DFT results

Task: estimate the DFT (PBEsol) result for CoAl2 [Fm-3m].
Answer: volume 14.6 Å³/atom

Q: What does HSE06 hybrid DFT give for Ba2Sr2Se3Te [I4/mmm] (external pressure of 8 GPa)?
A: The volume is 30.7 Å³/atom.

Task: estimate the optB88-vdW result for V7Cu [I4/mmm].
Answer: volume 13.1 Å³/atom

Task: estimate the r2SCAN meta-GGA result for Ga7P2Bi2Sb3 [R3m] (at 6 GPa).
Answer: volume 24.8 Å³/atom

Q: What does MACE-MPA-0 (machine-learned potential) give for MoRuCo [Amm2] (-1% biaxial strain in the (001) plane)?
A: The volume is 13.3 Å³/atom.

Task: estimate the DFT-LDA result for KZrTe2 [R3m].
Answer: volume 28.9 Å³/atom

Q: What does r2SCAN meta-GGA give for ZrPt6Ag [P4/mmm] ((001)-plane biaxial strain: +1.2%)?
A: The volume is 16.1 Å³/atom.

Task: estimate the DFT (PBEsol) result for SnGe3SSe3 [I4mm].
Answer: volume 22.3 Å³/atom